Computed values

Task: estimate the r²SCAN result for YMgAu2Al2 (space group P-3m1, No. 164).
Answer: gold electric field gradient (Vzz) 19.0 ×10²¹ V/m², EFG asymmetry parameter η at the Au site 0.00, Au NQCC (absolute value) 251 MHz and highest nuclear quadrupole resonance frequency of gold 126 MHz

Task: estimate the r²SCAN result for La2Ni4AuGe3 (space group P-4m2).
Answer: gold electric field gradient (Vzz) 15.4 ×10²¹ V/m² and EFG asymmetry parameter η at the Au site 0.00

Q: What does r²SCAN give for Ti2Ni2RhIrAl2 (space group P-4m2, No. 115)?
A: The iridium electric field gradient (Vzz) is 0.66 ×10²¹ V/m², the EFG asymmetry parameter η at the Ir site is 0.79, the Ir NQCC (absolute value) is 13.0 MHz and the highest nuclear quadrupole resonance frequency of iridium is 7.16 MHz.

Task: estimate the r²SCAN result for LaPd2Au3 (space group Imm2).
Answer: lanthanum electric field gradient (Vzz) 0.38 ×10²¹ V/m², La NQCC (absolute value) 1.87 MHz and highest nuclear quadrupole resonance frequency of lanthanum 0.397 MHz

Task: estimate the r²SCAN result for Sc3Pt4Sn4 (space group Immm, No. 71).
Answer: platinum electric field gradient (Vzz) -10.4 ×10²¹ V/m² and EFG asymmetry parameter η at the Pt site 0.15

Q: What does r²SCAN give for Ca3Mg2Pt3 (space group P6_3/mcm, No. 193)?
A: The platinum electric field gradient (Vzz) is 17.1 ×10²¹ V/m².

Q: What does r²SCAN give for La6IrPd5 (space group Immm, No. 71)?
A: The iridium electric field gradient (Vzz) is -1.64 ×10²¹ V/m², the EFG asymmetry parameter η at the Ir site is 0.01, the Ir NQCC (absolute value) is 32.4 MHz and the highest nuclear quadrupole resonance frequency of iridium is 16.2 MHz.

Q: What does r²SCAN give for HfTiNbPt (space group P4mm, No. 99)?
A: The platinum electric field gradient (Vzz) is -30.2 ×10²¹ V/m² and the EFG asymmetry parameter η at the Pt site is 0.00.

Task: estimate the r²SCAN result for YScIr2Ge4 (space group Immm, No. 71).
Answer: iridium electric field gradient (Vzz) -13.5 ×10²¹ V/m², EFG asymmetry parameter η at the Ir site 0.46, Ir NQCC (absolute value) 266 MHz and highest nuclear quadrupole resonance frequency of iridium 138 MHz

Task: estimate the r²SCAN result for La4CoAu (space group C2/c, No. 15).
Answer: gold electric field gradient (Vzz) 4.39 ×10²¹ V/m² and EFG asymmetry parameter η at the Au site 0.84

Task: estimate the r²SCAN result for Sr3HgPtO6 (space group R-3c, No. 167).
Answer: mercury electric field gradient (Vzz) -20.3 ×10²¹ V/m² and EFG asymmetry parameter η at the Hg site 0.00

Task: estimate the r²SCAN result for Ba2RhIr (space group Amm2).
Answer: iridium electric field gradient (Vzz) -1.86 ×10²¹ V/m², EFG asymmetry parameter η at the Ir site 0.23, Ir NQCC (absolute value) 36.7 MHz and highest nuclear quadrupole resonance frequency of iridium 18.5 MHz